DFT results

| compound | space group | theory | remark | result |
|---|---|---|---|---|
| Rb2Mg8YLuSb8 | C2/m, monoclinic | SevenNet-l3i5 (machine-learned potential) | - | vt (polycrystal) 1.985 km/s; Debye characteristic temperature from elastic data 211.9 K |
| SnGe2O6 | C2, monoclinic | MACE-MPA-0 (machine-learned potential) | - | vt (polycrystal) 1.985 km/s; Debye characteristic temperature from elastic data 261.6 K |
| ordered Zn0.75Cd0.25S0.75Se0.25 | Amm2, orthorhombic | MACE-MPA-0 (machine-learned potential) | - | vt (polycrystal) 2.361 km/s; Debye characteristic temperature from elastic data 278.7 K |
| Sn3Ge6Se2S4Te3 | Cm, monoclinic | PET-OMAD-S (machine-learned potential) | - | vt (polycrystal) 1.926 km/s; Debye characteristic temperature from elastic data 222.3 K |
| Sc2AlGaO6 | R3 | MACE-MPA-0 (machine-learned potential) | - | vt (polycrystal) 4.428 km/s; Debye characteristic temperature from elastic data 669.0 K |
| ordered Sn0.375Si0.125Ge0.5 | P-43m, cubic | PET-OMAD-S (machine-learned potential) | - | vt (polycrystal) 2.162 km/s; Debye characteristic temperature from elastic data 241.2 K |
| ordered Sc2Al0.5Ga0.5YN4 | Fmmm, orthorhombic | PET-OMAD-S (machine-learned potential) | - | vt (polycrystal) 4.893 km/s; Debye characteristic temperature from elastic data 716.8 K |
| ordered ZnSe0.5Te0.25S0.25 | I-42m, tetragonal | DFT (LDA) | - | vt (polycrystal) 2.386 km/s; Debye characteristic temperature from elastic data 283.5 K; ΔE_mix vs. P-4m2 Zn2SeTe and P-4m2 Zn2SeS 1.995 meV/atom |
| Ba2TaSnO6 | Fm-3m, cubic | DFT-PBEsol | - | vt (polycrystal) 3.009 km/s; Debye characteristic temperature from elastic data 406.1 K |
| ordered Ga0.5Al0.5As0.5P0.5 | I2_12_12_1, orthorhombic | PET-OMat-S (machine-learned potential) | - | vt (polycrystal) 3.381 km/s; Debye characteristic temperature from elastic data 397.4 K |
| ordered ScAuSn0.25Ge0.75 | P-43m, cubic | DFT-r2SCAN | - | vt (polycrystal) 2.334 km/s; Debye characteristic temperature from elastic data 282.4 K |
| TiIn3O6 | R3, rhombohedral | MACE-MPA-0 (machine-learned potential) | - | vt (polycrystal) 2.833 km/s; Debye characteristic temperature from elastic data 406.5 K |
| ordered GaSb0.25As0.75 | P-43m, cubic | DFT-PBEsol | - | vt (polycrystal) 2.674 km/s; Debye characteristic temperature from elastic data 305.9 K |
| ordered Al0.25In0.25Ga0.5P0.75As0.25 | Pm, monoclinic | DFT-r2SCAN | - | vt (polycrystal) 3.316 km/s; Debye characteristic temperature from elastic data 389.4 K |
| Co2TiSnO6 | R3, rhombohedral | rigid-ion Morse (force field) | - | vt (polycrystal) 3.402 km/s; Debye characteristic temperature from elastic data 508.4 K |
| TaNb2Ge6 | C222, orthorhombic | PET-MAD-S 1.6 (machine-learned potential) | - | vt (polycrystal) 3.547 km/s; Debye characteristic temperature from elastic data 460.7 K |
| CdMgAl2Ga2O8 | Imm2 | SevenNet-0 (machine-learned potential) | - | vt (polycrystal) 3.496 km/s; Debye characteristic temperature from elastic data 527.9 K |
| Na4H3F | Pm-3m, cubic | PET-MAD-S 1.6 (machine-learned potential) | - | vt (polycrystal) 3.687 km/s; Debye characteristic temperature from elastic data 512.9 K |
| ordered Hf0.25Zr0.75N | Pm-3m, cubic | DFT-r2SCAN | - | vt (polycrystal) 4.288 km/s; Debye characteristic temperature from elastic data 620.5 K |
| Cd2TeSe | P-4m2 | optB88-vdW | - | vt (polycrystal) 1.521 km/s; Debye characteristic temperature from elastic data 158.7 K |
| L12 PdAu3 | Pm-3m, cubic | DFT-PBE | - | vt (polycrystal) 1.173 km/s; Debye characteristic temperature from elastic data 153.6 K |
| LaYTaNbO8 | C2 | MACE-MPA-0 (machine-learned potential) | - | vt (polycrystal) 2.950 km/s; Debye characteristic temperature from elastic data 413.2 K |
| ordered Sc0.25In0.25Al0.125Ga0.375N | C2/m, monoclinic | PET-MAD-S 1.6 (machine-learned potential) | - | vt (polycrystal) 4.209 km/s; Debye characteristic temperature from elastic data 638.2 K |
| Al3InP4 | P-43m | WC | - | vt (polycrystal) 3.691 km/s; Debye characteristic temperature from elastic data 437.6 K |
| BaSrSbVO6 | Pm, monoclinic | PET-OMat-S (machine-learned potential) | doubtful: it relaxed to a cell whose proportions differ from the given one's by over 8% | vt (polycrystal) 2.462 km/s; Debye characteristic temperature from elastic data 317.7 K |
| ordered Zn0.5Cd2.5WN4 | P1, triclinic | PET-OMat-S (machine-learned potential) | - | vt (polycrystal) 2.283 km/s; Debye characteristic temperature from elastic data 307.9 K |
| Na3AgLi4S4 | P-43m, cubic | PET-OMAD-S (machine-learned potential) | - | vt (polycrystal) 2.009 km/s; Debye characteristic temperature from elastic data 253.9 K |
| HfNbZrTiO8 | Pm | MACE-MPA-0 (machine-learned potential) | - | vt (polycrystal) 2.644 km/s; Debye characteristic temperature from elastic data 393.9 K |
| YHo3N4 | Pm-3m, cubic | PET-OMat-S (machine-learned potential) | - | vt (polycrystal) 3.685 km/s; Debye characteristic temperature from elastic data 495.5 K |
| ordered Sn0.75Si0.25O2 | P2, monoclinic | DFT-PBEsol | - | vt (polycrystal) 3.811 km/s; Debye characteristic temperature from elastic data 573.6 K |
| ordered CdSe0.25S0.5Te0.25 | Pmm2, orthorhombic | DFT-PBEsol | - | vt (polycrystal) 1.715 km/s; Debye characteristic temperature from elastic data 190.5 K |
| W12TaMo | P-1, triclinic | GFN1-xTB (tight binding) | - | vt (polycrystal) 2.876 km/s; Debye characteristic temperature from elastic data 372.7 K |